First-principles data

formula  system  theory  remark  mean Born effective charge of Sr along a [e]  mean Born effective charge of Sr along b [e]  mean Born effective charge of Sr along c [e]  mean Born effective charge of Zr along a [e]  mean Born effective charge of Zr along b [e]  mean Born effective charge of Zr along c [e]
perovskite SrZrO3 with 2 substitutional Y_Zr and 1 V_O in 8 formula units  lowest-energy configuration found, zero stress, space group Pm, pseudocubic axes with a ≤ b ≤ c  PBEsol on r²SCAN+rVV10 geometries  not checked against measurements  2.50  2.44  2.46  5.89  5.70  5.62